crystal & symmetry & system & method & remark & result \\
\hline
interstitial Sb in amorphous Ru$_{72}$B$_{28}$ & - & largest-void insertion with ionic relaxation, mean of the per-site values & RPBE on r2SCAN geometries & not checked against measurements; a learned potential made the glass & solution energy (against bulk Sb) 1.21 eV \\
hexagonal niobium nitride (NbN) & No. 187 & antimony incorporated on the nitrogen sublattice (SbN) & RPBE on r2SCAN geometries & not checked against measurements & solution energy (against bulk Sb and N2) 9.23 eV \\
glassy MgAl$_2$O$_4$ & - & one Kr atom, lowest-energy interstitial site of one cell, centre 0.26 Å from the nearest pristine host atom, shortest contact with the host Kr···Mg 2.60 Å & rev-vdW-DF2 on r2SCAN+rVV10 geometries & not checked against measurements; a learned potential made the glass; bonds of the glass change & solution energy (from the free gas, negative if bound) 3.07 eV \\
Ti2N & P42/mnm & Bi on N's site & optB86b-vdW on r2SCAN geometries & not checked against measurements & solution energy (against bulk Bi and N2) 10.92 eV \\
interstitial Mg in amorphous Si$_4$O$_5$N$_2$ & - & defect charge 0, energetically preferred site of each cell, arithmetic mean over cells & r2SCAN & not checked against measurements; a learned potential made the glass & solution energy (against bulk Mg) -0.64 eV; solution energy (against a free Mg atom) -2.35 eV \\
glassy GeS$_2$ & - & one N2 molecule, lowest-energy interstitial site of one cell, centre 3.78 Å from the nearest pristine host atom, shortest contact with the host N···S 3.28 Å & r2SCAN+rVV10 & not checked against measurements; a learned potential made the glass & solution energy (from the free gas, negative if bound) -0.29 eV; zero-point correction to the solution energy 0.02 eV \\
cubic hafnium nitride (HfN) & No. 225 & chromium interstitial (Cr$_{\mathrm{i}}$) & optB86b-vdW on r2SCAN geometries & not checked against measurements & solution energy (against bulk Cr) 8.04 eV \\
cubic ruthenium aluminide (RuAl) & No. 221 & osmium incorporated on the aluminum sublattice (OsAl) & PBEsol on r2SCAN geometries & not checked against measurements & solution energy (against bulk Os and bulk Al) 2.11 eV \\
cubic zirconium nitride (ZrN) & No. 225 & V_N–B complex, B coordination: 6 Zr, incl. E$_f$(V_N) vs. elemental N, B source: B$_2$H$_6$, H$_2$ released & PBEsol on rescaled r2SCAN geometries & not checked against measurements & solution energy (without zero-point energy) 2.65 eV; solution energy (with zero-point energy from r2SCAN) 2.34 eV \\
cubic gold (Au) & No. 225 & N at a vacancy trap site, vacancy creation plus N insertion beside 3 Au, NH$_3$ dissociating to supply N and give off H$_2$ & RPBE on rescaled r2SCAN geometries & not checked against measurements & solution energy (without zero-point energy) 5.07 eV; solution energy (with zero-point energy from r2SCAN) 4.63 eV \\
hexagonal vanadium aluminum carbide (V$_2$AlC) & No. 194 & rhodium incorporated on the vanadium sublattice (Rh$_{\mathrm{V}}$) & RPBE on r2SCAN geometries & not checked against measurements & solution energy (against bulk Rh and bulk V) 1.22 eV \\
cubic rhodium aluminide (RhAl) & No. 221 & osmium incorporated on the aluminum sublattice (OsAl), rich limits from the elemental reference phases or the onset of spontaneous vacancy formation, neglecting secondary compound phases & r2SCAN & not checked against measurements & solution energy (Rh-rich, Os from bulk Os) 2.46 eV; solution energy (Al-rich, Os from bulk Os) 4.25 eV \\
trigonal Al$_3$Ni$_2$ & No. 164 & yttrium incorporated on the nickel sublattice (YNi), rich limits from the elemental reference phases or the onset of spontaneous vacancy formation, neglecting secondary compound phases & optB86b-vdW on r2SCAN geometries & not checked against measurements & solution energy (Ni-rich, Y from bulk Y) 3.17 eV; solution energy (Al-rich, Y from bulk Y) 1.63 eV \\
hexagonal titanium silicon carbide (Ti$_3$SiC$_2$) & No. 194 & gallium incorporated on the silicon sublattice (GaSi) & RPBE on r2SCAN geometries & not checked against measurements & solution energy (against bulk Ga and bulk Si) 0.05 eV \\
cubic tantalum (Ta) & No. 229 & substitutional gallium atom (GaTa) & RPBE on r2SCAN geometries & not checked against measurements & solution energy (against bulk Ga) -0.19 eV \\
cubic AlMo$_3$ & No. 223 & helium interstitial (He$_{\mathrm{i}}$), most favorable site, He coordination: 3 Mo + 2 Al, reference state: He(g) & r2SCAN & not checked against measurements & solution energy (without zero-point energy) 5.09 eV; solution energy (with zero-point energy) 5.18 eV \\
hexagonal tantalum nitride (TaN) & No. 187 & tin incorporated on the nitrogen sublattice (SnN) & PBEsol on r2SCAN geometries & not checked against measurements; may not be converged with the cell's size & solution energy (against bulk Sn and N2) 12.19 eV \\
trigonal ditungsten carbide (W$_2$C) & No. 162 & lithium incorporated on the tungsten sublattice (LiW), rich limits from the elemental reference phases or the onset of spontaneous vacancy formation, neglecting secondary compound phases & optB86b-vdW on r2SCAN geometries & not checked against measurements & solution energy (W-rich, Li from bulk Li) -0.04 eV; solution energy (C-rich, Li from bulk Li) -0.12 eV \\
interstitial Ir in amorphous Ta$_3$N$_5$ & - & in charge state +1, E$_F$ = (E$_{VBM}$ + E$_{CBM}$)/2, averaged over the most favourable site per cell & r2SCAN+rVV10 on r2SCAN geometries & not checked against measurements; a learned potential made the glass & solution energy (against bulk Ir) 0.20 eV; solution energy (against a free Ir atom) -7.38 eV \\
cubic cobalt monosilicide (CoSi) & No. 198 & V_Si–Br complex, Br neighboring 7 Co and 6 Si, vacancy creation included, reference states: Br$_2$(g) for added Br, elemental silicon for removed Si & r2SCAN & not checked against measurements & solution energy (without zero-point energy) 5.65 eV; solution energy (with zero-point energy) 5.67 eV \\
amorphous SnO2 & - & one H2O molecule, at one cell's lowest site, centred 1.91 Å from the nearest atom of the undisturbed glass, closest contact H to O 1.34 Å & rev-vdW-DF2 on r2SCAN+rVV10 geometries & not checked against measurements; a learned potential made the glass; for the intact gas, which may also react with the glass & solution energy (from the free gas, negative if bound) -0.60 eV \\
tetragonal AlN$_2$Ti & No. 141 & osmium incorporated on the titanium sublattice (OsTi), ordered alloy & RPBE on r2SCAN geometries & not checked against measurements & solution energy (against bulk Os and bulk Ti) 4.83 eV \\
MoP & P-6m2 & interstitial Ga & r2SCAN & not checked against measurements & solution energy (against bulk Ga) 5.43 eV \\
NbAl3 & I4/mmm & Pt on Nb's site & optB86b-vdW on r2SCAN geometries & not checked against measurements & solution energy (against bulk Pt and bulk Nb) 0.35 eV \\